Simulation summary

LAK gives pyrochlore Y2Ge2O7 (Fd-3m) (remark: doubtful: the k-points may have missed a band edge, or a crossing of bands) a calculated band gap Eg of 4.46 eV.

DFT-HSE06 gives AgBiO2 (P4mm) (at 1.5 GPa) (remark: doubtful: the step to a band edge, which was taken from another method's bands, may not hold here) a calculated band gap Eg of 0.73 eV.

mBJ predicts that AlInSc2O6 (R3) has a calculated band gap Eg of 5.70 eV.

GW (G0W0@PBE) predicts that CaBaOSe (P4/mmm) has a calculated band gap Eg of 2.89 eV.